Task: estimate the r²SCAN+rVV10 result for glassy S38Se33Sb29 (remark: this method failed its lab check; its conductivities tend to be low).
Answer: diffuson thermal conductivity (Allen-Feldman) at 300 K 0.143 W/(m·K)